First-principles data

Calculations on an O atom (bonded to 2 Ga; to 3 Ga without the defect; 2.38 Å from the defect) at an O vacancy (charge 0; the missing O was bonded to 1 In and 2 Ga; nearest metals In at 1.6 Å, Ga at 1.6 Å, Ga at 2.5 Å, Ga at 3.3 Å and Ga at 3.6 Å) in a-InGaZnO₄ (low density, 4.75 g/cc) with HSE06 on r²SCAN geometries (remark: such values missed their lab check; a learned potential made the glass; includes a lasting rearrangement of the glass) yield a NQCC C_Q for ¹⁷O of 4.98 MHz.